Calculated properties

Task: estimate the RPBE//r2SCAN+rVV10 result for the reaction Ge2H6(g) → Ge2H5* + H* (dissociative adsorption) at the two atoms of one dimer (bare Si and bare Si) on clean Si(001)-(2×1) surface (2.36 nm² simulation cell) (remark: not checked against measurements).
Answer: adsorption energy before reaction (negative if bound) 0.05 eV and reaction energy (from the separated reactants to the product) -1.83 eV

Q: What does vdW-DF2 give for BuSH adsorbed on Mo(110), with half a layer of O in threefold hollows (2×1) (molecularly adsorbed at 0.89 per nm²) (remark: not checked against measurements; at best metastable, as a reacted form is lower in r2SCAN+rVV10)?
A: The adsorption energy (negative if bound) is -0.96 eV.

Q: What does HSE06 on r2SCAN geometries give for an O atom (bonded to 3 In; 3.32 Å from the defect) at an O vacancy holding two H (charge 0; as two H on metals; the missing O was bonded to 4 In; nearest metals In at 2.1 Å, In at 2.1 Å, In at 2.3 Å, In at 2.5 Å and In at 3.5 Å) in amorphous indium zinc oxide with an atomic In:Zn ratio of 1:1 (remark: such values missed their lab check; a learned potential made the glass; includes a lasting rearrangement of the glass)?
A: The quadrupole coupling C_Q of ¹⁷O is 5.35 MHz.

Q: What does LAK on r2SCAN geometries give for an O atom (bonded to 2 Ga and 1 Zn; to 1 In, 1 Ga and 2 Zn without the defect; 3.77 Å from the defect) at interstitial H (charge +1; as a hydroxyl; nearest metals Ga at 2.3 Å, Zn at 2.6 Å, In at 2.8 Å, In at 2.9 Å and In at 3.0 Å) in amorphous InGaZnO4 (remark: such values missed their lab check; a learned potential made the glass; includes a lasting rearrangement of the glass)?
A: The quadrupole coupling C_Q of ¹⁷O is -3.89 MHz.

Task: estimate the HSE06 ΔSCF on r2SCAN+rVV10 geometries result for an I atom (bonded to Si of the surface) of reacted HfI4 (split into HfI3 (on O) and I (on Si)) on CH3-terminated amorphous SiO2 (4.1 Si-CH3 nm⁻²) (coverage 0.69 × 10¹⁴ cm⁻²) (remark: not checked against measurements; one small patch, and a learned potential made the glass; other products may be lower).
Answer: core-level I 3d5/2 binding-energy shift (relative to I bonded to Hf in gaseous HfI4) -1.36 eV

Q: What does PBEsol (partly with r2SCAN force constants) + T-matrix and Boltzmann transport give for Ca on Ga's site in zinc-blende GaAs [F-43m] (charge -1, no free-carrier scattering, 1e20 defects/cm³) (remark: the same calculation in r2SCAN missed its lab check on dopants that give free carriers; the defect's scattering is probably a little low; from a small supercell, whose images affect the defect strongly)?
A: The mean phonon-defect scattering rate from the force-constant change alone (0.5 THz) is 0.41 ns⁻¹, the mean phonon-defect scattering rate from the force-constant change alone (1 THz) is 200 ns⁻¹, the mean phonon-defect scattering rate from the force-constant change alone (1.5 THz) is 55 ns⁻¹, the mean phonon-defect scattering rate from the force-constant change alone (2 THz) is 85 ns⁻¹, the mean phonon-defect scattering rate from the force-constant change alone (3 THz) is 55 ns⁻¹ and the mean phonon-defect scattering rate from the force-constant change alone (4 THz) is 6.6 ns⁻¹.

Q: What does ωB97M-V//ωB97X-D3(BJ) give for the gas-phase dissociation GaMe(iBu) → GaMe + iBu (remark: not checked against measurements)?
A: The bond dissociation energy at 0 K is 1.23 eV.

Task: estimate the binary-encounter-Bethe (BEB) theory on Hartree-Fock orbitals with an ωB97M-V threshold result for gaseous P(OH)2 (name: dihydroxophosphorus) (remark: not checked against measurements).
Answer: electron-impact ionization rate coefficient (Maxwellian electrons, kT = 2 eV) 3.8e-16 m³/s, electron-impact ionization rate coefficient (Maxwellian electrons, kT = 3 eV) 2e-15 m³/s, electron-impact ionization rate coefficient (Maxwellian electrons, kT = 5 eV) 1e-14 m³/s and electron-impact ionization rate coefficient (Maxwellian electrons, kT = 10 eV) 4.6e-14 m³/s

Task: estimate the harmonic transition-state theory on optB88-vdW//rev-vdW-DF2 result for the reaction W(CH3C(CH2)(CH3)N)((CH3)3CN)* → W((CH3)3CN)* + CH3C(CH2)(CH3)N* on W(110) (remark: the same calculation in rev-vdW-DF2 missed its lab check on barriers; a ligand is bound by another atom than usual).
Answer: log10 of the forward rate constant in s⁻¹ (200 °C) 6.5, log10 of the forward rate constant in s⁻¹ (300 °C) 7.9 and log10 of the forward rate constant in s⁻¹ (400 °C) 8.9

Task: estimate the ωB97M-V//ωB97X-D3(BJ) result for the gas-phase dissociative electron attachment e⁻ + SiH(OEt)2 → Si(OEt)2⁻ + H (remark: not checked against measurements).
Answer: thermochemical threshold energy at 0 K 1.87 eV

Task: estimate the HSE06-D3(BJ)//r2SCAN+rVV10 result for the etch step (*N)2(*NH)Si(OCH3) + HF(g) → (*N)2(*NH)SiF + CH3OH(g) (HF replacing OCH3) on NH2/NH-terminated β-Si3N4(0001) (6.0 NH2/nm², 6.0 NH/nm²) (lateral cell size: 1.50 nm²).
Answer: lowest unoccupied level of the slab (after the step, with any gaseous product gone, relative to vacuum) -0.74 eV

Q: What does transition-state theory on r2SCAN+rVV10 give for the reaction Si-N + NH3 → Si-NH2 + H-N of one molecule with one Si-N bond in amorphous phase of Hf2Si2O5N2 (at one 1.78 Å bond picked for a low transition state and for a low product, with the attacked Si bonded to 3 O and 1 N, and the leaving N to 3 Si at angles of 116° and 120° to the bond) (remark: not checked against measurements; a learned potential made the glass; rough, as the saddle's unstable mode wasn't resolved; no tunnelling or back reaction)?
A: The log10 of the prefactor in s⁻¹ (including the zero-point term, 25 °C) is 13.0, the log10 of the prefactor in s⁻¹ (including the zero-point term, 400 °C) is 12.9 and the log10 of the prefactor in s⁻¹ (including the zero-point term, 900 °C) is 12.9.

Task: estimate the harmonic transition-state theory on rev-vdW-DF2 result for the reaction Al(hfac)Cl* → Al(hfac)* + Cl* on Al-terminated θ-CuAl2(001) (hfac: hexafluoroacetylacetonate) (remark: this method missed its lab check on barriers).
Answer: log10 of the forward rate constant in s⁻¹ (200 °C) 4.5, log10 of the forward rate constant in s⁻¹ (300 °C) 6.0, log10 of the forward rate constant in s⁻¹ (400 °C) 7.0 and log10 of the backward rate constant in s⁻¹ (300 °C, per site at unit coverages) 11.5

Q: What does r²SCAN give for a Si atom (bonded to 4 O at 1.60 to 1.65 Å; 3.3 Å into the amorphous SiO2 from the electrode's outer plane) in a stack of W(110)/a-SiO2/W(110) stack with 1.8 extra O atoms per nm² (remark: one small model of the interface; the stack has a lower, rebuilt form)?
A: The Bader charge of Si (ground state) is 3.35 e and the gain of electrons on the atom with a core hole (in the bands within about 1 eV of the Fermi level) is 0.04.

Task: estimate the harmonic transition-state theory on RPBE//rev-vdW-DF2 result for CH3NC(CH3)NCH* → CH3NC(CH3)N* + CH* on Al-terminated RuAl(100).
Answer: log10 of the forward rate constant in s⁻¹ (200 °C) 4.4, log10 of the forward rate constant in s⁻¹ (300 °C) 6.0 and log10 of the forward rate constant in s⁻¹ (400 °C) 7.2

Q: What does r2SCAN-D4//ωB97X-D3(BJ) give for the gas-phase dissociative ionization e⁻ + WO2(OH)2 → WO2(OH) + OH⁺ + 2 e⁻ (remark: not checked against measurements)?
A: The thermochemical threshold energy at 0 K is 18.14 eV.